DFT results

According to r2SCAN, LaYAl$_2$ (No. 123) (remark: doubtful) has a Fermi-surface average of v$_F$ of 4.848 10⁵ m/s.

According to r2SCAN, NaBiF6 (R-3) has an electron effective mass m* of 1.25 m_e.